Calculated properties

Task: estimate the PBEsol result for CaHg3F8 (space group No. 221).
Answer: volume 14.0 Å³/atom